Calculated properties

Crystal & Space group & System & Functional & Remark & Result \\
\hline
As4S8Si & I-4, #82 & carriers: holes & a model fitted to full electron-phonon transport (PBEsol, on bands fitted to HSE06's, with spin-orbit coupling) & - & best power factor with holes, as a mean over directions, by a model fitted to full matrix elements 2.8 μW/(cm K²) \\
Pt4S3Se & P-4m2, #115 & (103) slab & DFT (r2SCAN) & may be polar & surface energy 1.0 J/m² \\
KSr2As & R-3m & start: r²SCAN & G₀W₀@r2SCAN & - & lifetime of electrons at 2 eV by G0W0 1.8 fs; inelastic mean free path of electrons at 2 eV by G0W0 0.7 nm; lifetime of holes at 2 eV by G0W0 4.8 fs; inelastic mean free path of holes at 2 eV by G0W0 1.0 nm; inelastic mean free path of electrons at 5 eV by G0W0 0.3 nm \\
PbCu2Ge2O7 & Cmcm & - & r2SCAN+U & - & density 5.62 g/cm³; energy above competing phases 10 meV/atom \\
Lu6IrO12 & R-3 & - & hybrid DFT (HSE06) & - & calculated band gap 2.0 eV \\
O8Pd6Zr & Fm-3m, #225 & - & DFT (r2SCAN) & - & density 6.61 g/cm³; energy above competing phases 44 meV/atom; cohesive energy 4.71 eV/atom \\
HRe3 & P-3m1, #164 & (0001) slab & DFT (r2SCAN) & - & surface energy 1.8 J/m² \\
B3BeZr2 & P6/mmm, #191 & (20-21) slab & DFT (r2SCAN) & - & surface energy 2.8 J/m² \\